rVV10 predicts that a free-standing 2D crystal of TaSnS4 (#12) (5L) (remark: doubtful) has a work function of 5.84 eV.

WC predicts that the (110) surface plane of BaHg2 (#74) (8.6 Å thin film) has a work function of 1.58 eV.